First-principles data

With rev-vdW-DF2, we obtain for the band of the Si-O stretch of O bonded to Hf and Si (the lower in wavenumber of 2 such; one mode per cell) at the reacting site after the step (O)2Hf(NEtMe)2* + H2O → (O)2Hf(NEtMe)(OH)* + HNEtMe (earlier: Hf(NEtMe)4 binds at O-H and loses NEtMe as HNEtMe, then the grafted group loses NEtMe as HNEtMe to another O-H) on amorphous SiO2 with 4.1 OH per nm² (1.5 nm² cell) (remark: one small patch, and a learned potential made the glass; the product may have lower forms) a d_avg of the bonds involved in the stretching mode of 1.615 Å.